We ran r2SCAN on CaLa2Au [Cmcm] and found that its size of the La NMR quadrupolar coupling CQ is 36.8 MHz and its highest NQR transition frequency for La is 7.38 MHz.

We ran r2SCAN on Ba₂Ca(BO₃)₂ [C2/m] and found that its size of the Ca NMR quadrupolar coupling CQ is 1.70 MHz, its highest NQR transition frequency for Ca is 0.363 MHz, its Vzz at the B nucleus is 2.66 ×10²¹ V/m², its B-site field-gradient asymmetry parameter is 0.04, its size of the B NMR quadrupolar coupling CQ is 2.61 MHz and its highest NQR transition frequency for B is 1.31 MHz.

When TiV₂Ga [Ama2] is calculated with r2SCAN, the size of the Ga NMR quadrupolar coupling CQ is 2.98 MHz and the highest NQR transition frequency for Ga is 1.51 MHz.

When InZrTe [P4/nmm] is calculated with r2SCAN, the size of the Zr NMR quadrupolar coupling CQ is 13.7 MHz, the highest NQR transition frequency for Zr is 4.10 MHz, the Vzz at the Te nucleus is 1.09 ×10²¹ V/m² and the Te-site field-gradient asymmetry parameter is 0.00.

When Sc₃Ru₂Cu [P4/mmm] is calculated with r2SCAN, the size of the Cu NMR quadrupolar coupling CQ is 16.0 MHz and the highest NQR transition frequency for Cu is 8.02 MHz.

We ran r2SCAN on Mg2InAl [R-3m] and found that its size of the In NMR quadrupolar coupling CQ is 213 MHz, its highest NQR transition frequency for In is 35.5 MHz, its Vzz at the Al nucleus is -2.34 ×10²¹ V/m², its Al-site field-gradient asymmetry parameter is 0.00, its size of the Al NMR quadrupolar coupling CQ is 8.29 MHz and its highest NQR transition frequency for Al is 2.49 MHz.

When PdPtB [Pmn2₁] is calculated with r2SCAN, the size of the B NMR quadrupolar coupling CQ is 0.457 MHz and the highest NQR transition frequency for B is 0.263 MHz.

We ran r²SCAN+rVV10 on Cs₂CoS₂ [Ibam] and found that its size of the Co NMR quadrupolar coupling CQ is 25.1 MHz, its highest NQR transition frequency for Co is 5.26 MHz, its Vzz at the S nucleus is -3.93 ×10²¹ V/m², its S-site field-gradient asymmetry parameter is 0.13, its size of the S NMR quadrupolar coupling CQ is 6.59 MHz and its highest NQR transition frequency for S is 3.31 MHz.